DFT results

(110) surface of polar orthorhombic (Pmn21) HfO2, with water at a chemical potential of -1.0 eV from a free molecule's energy at 0 K, lowest termination found / r²SCAN+rVV10 (remark: this method missed its lab check) / surface energy 1.02 J/m²
(001) surface of anatase (I41/amd) TiO2, with water at a chemical potential of -1.0 eV from a free molecule's energy at 0 K, lowest termination found / r²SCAN+rVV10 (remark: this method missed its lab check) / surface energy 1.08 J/m²